compound	symmetry	functional	result
rhombohedral BaNpCl6	R-3, no. 148	r2SCAN+rVV10	sizes of spin moments (with spin-orbit coupling, Np) 2.72 μB; net spin moment (with spin-orbit coupling) 2.87 μB per formula unit
monoclinic C14H12Cl2N2O2Os	C2/c, no. 15	r2SCAN+rVV10	electrons per atom (filled shells, C 2p) 2.6; band centre from the valence band top (filled shells, C 2p) -5.24 eV; electrons per atom (filled shells, O 2p) 4.4; band centre from the valence band top (filled shells, O 2p) -6.21 eV; electrons per atom (filled shells, Cl 3p) 5.5; band centre from the valence band top (filled shells, Cl 3p) -1.91 eV
trigonal CaScPt2Zn2	P-3m1, no. 164	r²SCAN	states at the Fermi level per eV per atom of its element (Ca 3d) 0.47; states at the Fermi level per eV per atom of its element (Sc 3d) 1.25; states at the Fermi level per eV per atom of its element (Pt 5d) 0.19; states at the Fermi level per eV per atom of its element (Zn 3d) 0.008
Sr2Bi2O5	Pnma	HSE06	calculated least direct gap 3.27 eV; calculated band gap with spin-orbit coupling 3.16 eV; calculated least direct gap with spin-orbit coupling 3.23 eV
rhombohedral Rh3In3Sn	R-3m, no. 166	r²SCAN	unscreened plasma energy of free electrons 4.60 eV; least unscreened plasma energy over polarisations 4.42 eV; lowest plasmon 12.53 eV; plasmonic quality −ε1/ε2 at 633 nm 0.25; sunlight absorbed by an opaque piece 41 %; daylight through a 10 nm film 35 %
monoclinic LaAgAl4	C2/m, no. 12	r²SCAN	states at the Fermi level 0.32 per eV per atom
orthorhombic CaRhGe2	Cmcm, no. 63	r²SCAN	reflectance (450 nm) 41 %; reflectance (550 nm) 47 %; reflectance (633 nm) 55 %; reflectance (650 nm) 55 %
orthorhombic Ag8In4Ga	Pmm2, no. 25	r²SCAN	width of hyperbolic range 0.00 eV; mean interband ε2 from 800 to 2500 nm 64
triclinic YbS2Cl2	P-1, no. 2	r2SCAN+rVV10	sizes of spin moments (with spin-orbit coupling, Yb) 0.22 μB; net spin moment (with spin-orbit coupling) 0.05 μB per formula unit
tetragonal Ti2NbSi	P4/mmm, no. 123	r²SCAN	interband ε2 (0.5 eV) 46; interband ε2 (0.75 eV) 50; interband ε2 (1 eV) 39; interband ε2 (1.25 eV) 30; interband ε2 (1.5 eV) 33; interband ε2 (2 eV) 26
hexagonal La2Pd2SbP	P-6m2, no. 187	r²SCAN	resistivity times mean free path along worst axis 375 ×10⁻¹⁶ Ω m²
monoclinic Au6Zn2Ge	C2/m, no. 12	r²SCAN	mean interband ε2 from 800 to 2500 nm 61